At the r²SCAN+rVV10 level, Cu2SiS3 [Cmc21] (+2% uniaxial strain along [100], other dimensions held) shows an E_strained − E_unstrained of 3.049 meV/atom and a uniaxial stress (+ tensile, − compressive) of 2.805 GPa.
At the r²SCAN+D3(BJ) level, Zr3TiP2Te4 [Pm] shows a mean atomic volume of 24 Å³ per atom.
At the HSE06 level, BaPb2S3 [P-3m1] (remark: doubtful: it includes the strain energy of another functional's geometry) shows a ΔHf of -1.1 eV per atom.
At the PBEsol level, Sr2Fe2OSe2F2 [I4/mmm] (at 12 GPa) (remark: without LO-TO splitting) shows a top zone-centre optical mode of 527 cm-1.
At the PBEsol level, Cs2KRbPt2C4 [Cm] (-3% biaxial strain in the (010) plane, other dimensions held) shows a lowest Γ-point phonon frequency excluding acoustic modes (imaginary reported as negative) of -26.48 cm-1.
According to r2SCAN, Ti2V2Pt [I4/mmm] has a density of 8.824 g cm⁻³, a nearest-neighbor distance averaged over all atoms of 2.649 angstrom, a cell parameter a of 3.104 angstrom, a lattice parameter c of 15.34 angstrom and an avg. NN distance at the Pt site (8 neighbors) of 2.719 angstrom.
At the r2SCAN level, Mg3AlGaO6 [R3m] shows a ΔHf of -2.7 eV per atom.
According to PET-OMat-S (machine-learned potential), MoNb2Ru3 [P4/mmm] has a lowest Γ-point phonon frequency excluding acoustic modes (imaginary reported as negative) of 54.87 cm-1.
At the PBEsol level, BaGd2O3 [P-3m1] (remark: not the ground state) shows a total magnetic moment per atom of 2.3 μ_B/atom.
According to PBEsol+U, SrCrF6 [P312] (on the lattice of SrMoF6) has a total magnetic moment per atom of 0.2 μ_B/atom.
According to rVV10, C4S6 [P2_1/c] (remark: without LO-TO splitting) has a top zone-centre optical mode of 1398 cm-1.
At the rSCAN level, Hf2TiRh [P4/mmm] (remark: doubtful) shows a mean carrier speed at the Fermi energy of 2.738 10⁵ m/s.